At the r2SCAN on HSE06 geometries level, Sn on Mg's site in MgO (Fm-3m) (charge +1, spin 1/2, about Oh symmetry, nucleus: Mg with 6 O at 2.06 to 2.11 Å, 4.25 Å from the atom with the most spin, mean of 6 alike) (remark: this charge is never the stable one) shows a quadrupole coupling eQVzz/h of ²⁵Mg of -1.35 MHz and a net spin on the atom (in its Voronoi cell) of 0.009 electrons.